Computed values

crystal; system; method; remark; result
the reaction HI* → H* + I* on Ru(0001) precovered with 1.3 PhEt per nm²; 1.59 nm² cell, PhEt: ethylbenzene; harmonic transition-state theory on rev-vdW-DF2; "this method missed its lab check on clean surfaces' barriers; any barrier to entering the layer is left out"; log10 of the reactive sticking probability at 300 °C, assuming no blocking by the layer 0.0
the reaction MoF5* → MoF4* + F* on Si-terminated Mo3Si(110) precovered with 5.9 CH3 per nm²; 1.35 nm² cell; harmonic transition-state theory on optB88-vdW//rev-vdW-DF2; "the same calculation in rev-vdW-DF2 missed its lab check on clean surfaces' barriers; the surface itself rearranges; the layer rearranges into a higher form than its reference, and a lower one may exist; may be too fast, as any rise to the separated fragments isn't counted; further bonds break past the saddle"; log10 of the reactive sticking probability at 300 °C, assuming no blocking by the layer 0.0
reaction Ni(tmeda)Cl2* → NiCl2* + tmeda* on Ni/Si-terminated NiSi(111) precovered with 7.8 Ni per nm²; 1.54 nm² cell, tmeda: tetramethylethylenediamine; harmonic transition-state theory on optB88-vdW//rev-vdW-DF2; "the same calculation in rev-vdW-DF2 missed its lab check on clean surfaces' barriers; the path may rise further; only an estimate, as no saddle converged; may be too fast, as any rise to the separated fragments isn't counted"; log10 of the reactive sticking probability at 300 °C 0.0
reaction Ni(CH2CHCH2)2* → Ni(CH2CHCH2)* + CH2CHCH2* on Ni-terminated δ-Ni2Si(100) (axes b < a < c) precovered with 5.7 Cl per nm²; 1.05 nm² cell; harmonic transition-state theory on RPBE//rev-vdW-DF2; "the saddle has no imaginary mode on a rigid slab; close to its periodic image, so may depend on the cell's size; may be too fast, as any rise to the separated fragments isn't counted"; log10 of the reactive sticking probability at 300 °C, assuming no blocking by the layer -18.0
the reaction HCOOH* → CHOH* + O* on Ir(111) precovered with 7.8 CO per nm²; 1.03 nm² cell; harmonic transition-state theory on RPBE//rev-vdW-DF2; "the barrier may be too high, as the path starts above the reactants' lowest state; the layer rearranges into a higher form than its reference, and a lower one may exist"; log10 of the reactive sticking probability at 300 °C, assuming no blocking by the layer -26.1
the reaction TiI4* → TiI3* + I* on Al-terminated Al3Ti(110) precovered with 17.1 Al per nm²; 1.4 nm² cell; harmonic transition-state theory on RPBE//rev-vdW-DF2; "the saddle has no imaginary mode on a rigid slab; may be too fast, as any rise to the separated fragments isn't counted"; log10 of the reactive sticking probability at 300 °C -3.6
the reaction CH3OH* → CH3O* + H* on Rh(211) precovered with 1.7 (EtCp) per nm²; 1.78 nm² cell; harmonic transition-state theory on rev-vdW-DF2; "this method missed its lab check on clean surfaces' barriers; any barrier to entering the layer is left out"; log10 of the reactive sticking probability at 300 °C, assuming no blocking by the layer -0.4
the reaction N2H4* → 2 NH2* on Mo(110) precovered with 1.7 C6H6 per nm²; 1.75 nm² cell; harmonic transition-state theory on r2SCAN+rVV10//rev-vdW-DF2; "the same calculation in rev-vdW-DF2 missed its lab check on clean surfaces' barriers; any barrier to entering the layer is left out"; log10 of the reactive sticking probability at 300 °C, assuming no blocking by the layer 0.0
reaction Ru(Me-amd)2(CO)2* → Ru(CH3NC(CH3)NCH2)(Me-amd)(CO)2* + H* on Al-terminated RuAl(100) precovered with 1.9 CH3CH(CH2)CH3 per nm²; 1.61 nm² cell, Me-amd: N,N'-dimethylacetamidinate; harmonic transition-state theory on r2SCAN+rVV10//rev-vdW-DF2; "the same calculation in rev-vdW-DF2 missed its lab check on clean surfaces' barriers; any barrier to entering the layer is left out; may be too fast, as any rise to the separated fragments isn't counted"; log10 of the reactive sticking probability at 300 °C, assuming no blocking by the layer 0.0
SiH₂N(CH₃)₂–H bond-breaking step SiH₃N(CH₃)₂* → SiH₂N(CH₃)₂* + H* on Si-terminated CoSi₂(111) with 1.3 iPr-amd nm⁻² preadsorbed; 1.49 nm² cell, iPr-amd: N,N'-diisopropylacetamidinate; harmonic transition-state theory on r2SCAN+rVV10//rev-vdW-DF2; "the same calculation in rev-vdW-DF2 missed its lab check on clean surfaces' barriers; any barrier to entering the layer is left out; may be too fast, as any rise to the separated fragments isn't counted"; log10 of the reactive sticking probability at 300 °C, assuming no blocking by the layer -5.8
dissociation of SiHCl₃* into SiHCl₂* and Cl* on the Si-terminated (112) surface of tetragonal MoSi₂ precovered with 8.1 Cl atoms/nm²; 1.24 nm² cell; harmonic transition-state theory on rev-vdW-DF2; "this method missed its lab check on clean surfaces' barriers; the layer has a lower arrangement that the search missed; the surface itself rearranges; the layer rearranges into a higher form than its reference, and a lower one may exist; may include a further rebuilding of the surface"; log10 of the reactive sticking probability at 300 °C, assuming no blocking by the layer -25.0
SiH₂I₂(ads) → SiHI₂(ads) + H(ads) on Si-terminated TaSi₂(101̄2), N(CH₃)₂-precovered at 3.9 nm⁻²; 1.53 nm² cell; harmonic transition-state theory on r2SCAN+rVV10//rev-vdW-DF2; "the same calculation in rev-vdW-DF2 missed its lab check on clean surfaces' barriers; the layer rearranges into a higher form than its reference, and a lower one may exist; the barrier may be far too high, as the top wasn't joined to the reactant; any barrier to entering the layer is left out; no saddle, as the path falls straight to the products"; log10 of the reactive sticking probability at 300 °C, assuming no blocking by the layer -5.5
surface reaction PtCl₂(CO)₂* → PtCl(CO)₂* + Cl* over PtSi(011), Si-terminated, axes b < a < c, with a preadsorbed Pt density of 17.7 per nm²; 1.58 nm² cell; harmonic transition-state theory on rev-vdW-DF2; "this method missed its lab check on clean surfaces' barriers; the surface itself rearranges; may be too fast, as any rise to the separated fragments isn't counted"; log10 of the reactive sticking probability at 300 °C 0.0
reaction H₂* → 2 H* on Cl-precovered (8.0 nm⁻²), Si-terminated tetragonal WSi₂(112); 1.24 nm² cell; harmonic transition-state theory on optB88-vdW//rev-vdW-DF2; "the same calculation in rev-vdW-DF2 missed its lab check on clean surfaces' barriers; the layer has a lower arrangement that the search missed; the surface itself rearranges; may include a further rebuilding of the surface; the saddle is mainly another motion than the bond's breaking"; log10 of the reactive sticking probability at 300 °C, assuming no blocking by the layer -7.5
reaction AlH3(N(CH3)3)* → AlH3* + N(CH3)3* on Al-terminated θ-CuAl2(001) precovered with 3.3 (Cp) per nm²; 1.83 nm² cell; harmonic transition-state theory on optB88-vdW//rev-vdW-DF2; "the same calculation in rev-vdW-DF2 missed its lab check on clean surfaces' barriers; the barrier may be far too high, as the path may not begin at the reactant's lowest pose; the saddle has no imaginary mode on a rigid slab; the surface itself rearranges; the layer rearranges into a higher form than its reference, and a lower one may exist; the search may have missed a lower arrangement of the layer; any barrier to entering the layer is left out; may be too fast, as any rise to the separated fragments isn't counted"; log10 of the reactive sticking probability at 300 °C, assuming no blocking by the layer -4.5
the reaction Si2H6* → 2 SiH3* on Co/Si-terminated CoSi(100) precovered with 0.6 iPr-dad per nm²; 1.56 nm² cell, iPr-dad: 1,4-diisopropyl-1,4-diazabutadiene; harmonic transition-state theory on r2SCAN+rVV10//rev-vdW-DF2; "the same calculation in rev-vdW-DF2 missed its lab check on clean surfaces' barriers; the slab's lower magnetic state isn't used"; log10 of the reactive sticking probability at 300 °C, assuming no blocking by the layer 0.0